According to HSE06 + spin-orbit coupling, an In0.4375Al0.0625Ga0.5As0.5P0.5/In0.1875Al0.8125As0.25P0.625Sb0.125 heterostructure, coherently strained to (110)-oriented GaAs has an electron barrier from the first layer into the second layer of 0.046 eV, a hole barrier from the first layer into the second layer of 0.257 eV, a calculated E_g(first layer) of 1.473 eV and a calculated E_g(second layer) of 1.777 eV.
At the r2SCAN+rVV10 level, MoB(001) [I41/amd]/NiAs(10-10) [P63/mmc] shows a work of separation (WoS) of 2.32 J m-2, a shortest interfacial contact distance of 2.04 Å and a contact potential across the interface of -0.44 eV.
According to r2SCAN+rVV10, YNi2(100) [Fd-3m]/PtSi(100) [Pnma] has a work of separation (WoS) of 3.91 J m-2, a shortest interfacial contact distance of 2.15 Å and a contact potential across the interface of -1.12 eV.
According to r2SCAN+rVV10, the Ga2O3(01−12) (corundum type)–Au(111) interface (remark: this method failed a lab check: a work of adhesion's change between two substrates) has an interfacial cleavage energy of 1.11 J m-2, a work of adhesion W_ad (at most 2γ_metal) of 1.11 J m-2 and a Young contact angle θ_Y of 95 deg.
According to r2SCAN, Sn on ZnTe(110) has an interface energy of 0.46 J m-2.
According to HSE06, Si-for-Ga substitution at the HfN(111)/GaN(0001) interface (2.85 × 10¹⁴ atoms per square centimeter) (remark: the reference site may not be converged; a lone dopant may differ; an idealized interface; the same calculation in r2SCAN failed its lab check on Si and Ge) has a bulk-to-interface segregation energy ΔE_seg (GaN bulk reference) of -1.24 eV.
At the r2SCAN+rVV10 with HSE06 band edges level, R-3m CdCN2(01-12) on Fd-3m Si(100) shows a hole barrier from the film into the substrate of -1.73 eV and an electron barrier from the substrate into the film of 0.75 eV.
According to r2SCAN, a-HfSiO4 covered by crystalline Nb3MoN4, with 7 O/nm² at the interface (remark: a learned potential made the glass) has a vacuum WF of the gate electrode with the dielectric removed of 6.405 eV.
According to r2SCAN with HSE06 band edges, Ti2AlC on InP(110) (remark: this method failed a lab check: a barrier's change between two contacts on one III–V crystal; this method failed a lab check: a barrier's change between two nitrides or other such compounds on Si or Ge) has a Φ_Bn of 0.16 eV and a Φ_Bp of 1.18 eV.
At the r2SCAN level, Pd3Pb on c-BN(001) shows an interface energy of 4.69 J m-2.
According to r2SCAN+rVV10 with dielectric-dependent hybrid r2SCAN band edges, the GaN(100) [F-43m]/SiC(100) [F-43m] heterointerface, fit 2 has a hole barrier from the film into the substrate of -0.48 eV. In experiments on the interface of GaN with SiC, the valence band offset is 0.48 eV (in size, (0001) face, type II, capacitance-voltage).
At the r2SCAN+rVV10 with HSE06 band edges level, BaTiO3(100) [P4mm] covered by VN(100) [Fm-3m] (remark: this method failed a lab check: a barrier's change between two metals on one substrate) shows a Φ_Bn of 0.17 eV and a Φ_Bp of 3.12 eV.
At the r2SCAN level, CaSi on Si(110), with segregated In shows an interface energy of 0.62 J m-2.
According to r2SCAN, V2B3 on ZnSe(110) has an interface energy of 2.11 J m-2.
According to r2SCAN, a-Al2O3 covered by crystalline Ti3HfN4, with 2 O/nm² at the interface (remark: a learned potential made the glass) has a vacuum WF of the gate electrode with the dielectric removed of 4.283 eV and a rigid work of separation of 2.750 J m-2.
According to r2SCAN with HSE06 band edges, Ta5Sb4 on Si(111) (remark: this method failed its lab check) has a Φ_Bn of 0.47 eV and a Φ_Bp of 0.65 eV.
According to r2SCAN, Sc3RuC4 on c-BN(110) has an interface energy of 2.39 J m-2.
According to r2SCAN+rVV10, Pd2Si(11-21) [P-62m]/WC(11-20) [P-6m2] has a work of separation (WoS) of 3.51 J m-2, a shortest interfacial contact distance of 1.88 Å and a contact potential across the interface of 0.24 eV.
At the r2SCAN+rVV10 level, YSb(100) [Fm-3m]/AlN(10-10) [P63mc] shows a shortest interfacial contact distance of 2.23 Å and an interfacial dipole shift of -0.01 eV.
According to r2SCAN+rVV10, the TiO2(100) (rutile type)–Os(0001) interface has an interface spacing of 1.79 Å.
According to r2SCAN+rVV10 with HSE06 band edges, Fm-3m Pt(100) on P-1 Nb2Se9(001) (remark: this method failed a lab check: a barrier's change between two metals on one substrate) has a Φ_Bn of 0.36 eV and a Φ_Bp of 1.13 eV.
At the r2SCAN+rVV10 level, Pm-3m TaIr3(100) on Fm-3m LaS(100) shows a work of separation (WoS) of 2.63 J m-2, a shortest interfacial contact distance of 2.70 Å and a contact potential across the interface of 2.97 eV.
At the r2SCAN with HSE06 band edges level, NbAl3 on Ge(110) (remark: this method failed its lab check) shows a Φ_Bn of 0.48 eV and a Φ_Bp of 0.18 eV.
According to r2SCAN+rVV10, Pb(111)/monolayer MoS2 has an unrelaxed W_sep of 0.448 J m-2, an interface distance d of 3.227 Å, a work function Φ of the contact of 3.850 eV and an E_vac(with sheet) − E_vac(without sheet) of 0.690 eV.
According to r2SCAN+rVV10 with HSE06 band edges, InP(110) [F-43m] covered by MoSi2(001) [I4/mmm] (remark: this method failed a lab check: a barrier's change between two metals on one substrate) has a Φ_Bn of 0.31 eV and a Φ_Bp of 1.07 eV.
According to r2SCAN+rVV10, Ti2C(110) [Fd-3m]/CaO(100) [Fm-3m] (remark: this method failed a lab check: work of separation) has a work of separation (WoS) of 1.26 J m-2.
At the dielectric-dependent PBE0 level, the 3C-SiC/a-Si0.8Sr0.2O1.8 interface (remark: a learned potential made the glass; this method failed its lab check) shows a calculated band gap of the dielectric of 8.194 eV.
According to r2SCAN+rVV10 with HSE06 band edges, the InSbS3(001) [Pnma]/La2O3(110) [Ia-3] heterointerface has a hole barrier from the film into the substrate of 0.38 eV and an electron barrier from the substrate into the film of -2.38 eV.
According to r2SCAN+rVV10, TiW(111) [Fd-3m] [bcc (111)]/Zr(0001) [P63/mmc] has a work of separation (WoS) of 4.18 J m-2, a shortest interfacial contact distance of 2.68 Å and a contact potential across the interface of -0.19 eV.
According to r2SCAN+rVV10, YPt3(100) [Pm-3m]/MnAs(10-10) [P63/mmc] has a work of separation (WoS) of 2.89 J m-2, a shortest interfacial contact distance of 2.40 Å and a contact potential across the interface of 0.44 eV.
According to HSE06, the ZnGeAs2(110) [I-42d]/Si(110) [Fd-3m] heterointerface (remark: not checked against measurements) has a hole barrier from the film into the substrate of 0.13 eV and an electron barrier from the substrate into the film of 0.04 eV.
At the r2SCAN+rVV10 level, LaOCl(001) [P4/nmm]/Cu2ZnGeSe4(001) [I-42m] shows a work of separation (WoS) of 0.41 J m-2, a shortest interfacial contact distance of 2.63 Å and an interfacial dipole shift of -0.25 eV.